{"compound": "niobium(V) chloride", "space_group": "#2", "method": "r²SCAN+rVV10", "computed electronic band gap [eV]": 2.5, "lab value": "NbCl5 (C2/m): band gap 2.7 eV"}
{"compound": "Cs2AgI", "space_group": "R-3m", "method": "DFT (PBE)", "computed electronic band gap [eV]": 1.8}
{"compound": "MgHfF6", "space_group": "#225", "method": "DD-r²SCANH with spin-orbit coupling", "computed electronic band gap [eV]": 13.8}
{"compound": "Cs2PbF6", "space_group": "P-62m", "method": "HSEsol", "computed electronic band gap [eV]": 4.2}